Computed values

Q: What does HSE06 on r²SCAN geometries give for the P-4m2 phase of InAlP2 with tin substituted for 6.25% of its indium atoms (6.8×10²⁰ dopants per cm³) (ordered alloy supercell, periodic charge-neutral doping, pristine r2SCAN lattice constants, SOC not included) (remark: not checked against measurements; its carriers are neither clearly free nor bound)?
A: The energy of the conduction-band valley on the Γ→Z line at 0.21 of its length relative to the CB minimum, undoped host is 0.135 eV, the change on doping in the energy of the conduction valley at 0.21 of the way from Γ to Z relative to the band edge is 0.021 eV and the EC,R − E_CBM (undoped host) is 0.323 eV.

Task: estimate the TASK on r²SCAN geometries result for InAlP2 (P-4m2) with Mg on 12.5% of the In sites (1.4×10²¹ cm⁻³) (ordered alloy, periodic array of neutral dopants, at the undoped r2SCAN lattice, no spin-orbit coupling) (remark: not checked against measurements).
Answer: energy of the conduction-band valley on the Γ→Z line at 0.21 of its length relative to the CB minimum, undoped host 0.108 eV, change on doping in the energy of the conduction valley at 0.21 of the way from Γ to Z relative to the band edge -0.012 eV, EC,R − E_CBM (undoped host) 0.102 eV and shift on doping of the R conduction valley relative to the conduction band minimum 0.040 eV